## rearranged form of bare C54-TiSi2(001), after adsorbing 0.6 H per nm², surface unit cell of 1.57 nm²
r²SCAN+rVV10 results
remark: from a provisional projection
average Ti-Si back-bond ICOHP before surface modification (bonds that stay intact, surface Ti that receives 1 added H): -2.02 eV
⟨ICOHP⟩ of intact Ti–Si backbonds, after modification, surface Ti with 1 added H: -1.85 eV